First-principles data

compound & functional & volume [Å³ per atom] \\
\hline
kappa-Hf₉Mo₄P & r2SCAN meta-GGA & 19.8 \\